First-principles data

Formula & Space group & Case & Functional & Remark & Total magnetic moment per cell [Bohr magnetons] & Maximum local spin moment [Bohr magnetons] \\
\hline
MoTe2 & - & Sb substituting for Te in a sheet, 12.5% Sb doping & DFT-PBE & doubtful: the moment doesn't fit the electron count, so bands are partly filled on this k-mesh & 0.750 & 0.137 \\
InGa4AlN6 & P3m1 & neutral Ga vacancy (site 1 of 4), periodic cell with 36 atoms & DFT (LDA) & - & 2.924 & 0.684 \\
Bi2Ti4O11 & C2/m & Si substituting for Bi, 1 in 4 & DFT (r2SCAN) & - & 1 & 0.111 \\
ZrO2 & P42/nmc & Nb substituting for Zr, 1-in-8 replacement & DFT-PBE & - & 1 & 0.751 \\